Calculations on Hf impurity replacing Zr at the 180° DW on (010) in the polar o-phase (Pca2_1) of Hf0.5Zr0.5O2 (tetragonal motif maintained, polar layers lined up, layer-by-layer cation alternation along the c axis, 0 charge state, defect at x = 0.5, y = 0, z = 0.5 of the nonpolar parent cell, 1 defect per 53 Å² of domain wall) with PBEsol on r²SCAN+rVV10 geometries (remark: not checked against measurements) yield a defect binding energy at the domain wall, where positive values favor binding of 0.000 eV and an absolute value of the defect energy difference between the two domains of 0.000 eV.
Calculations on a vacancy of O at the 180° domain wall on (010) in polar orthorhombic (Pca21) HfO2 (with the tetragonal pattern reversed and the polar layers in register, which is locally Pbca, charge +1, defect at (0.25, 0.25, 0.25) of the non-polar parent's cell, 4-fold O site, one defect per 53 Å² of wall) with r²SCAN on r²SCAN+rVV10 geometries (remark: not checked against measurements; uncorrected for its images' field, which can attract the wall) yield a defect binding energy at the domain wall, where positive values favor binding of -0.003 eV and an absolute value of the defect energy difference between the two domains of 0.001 eV.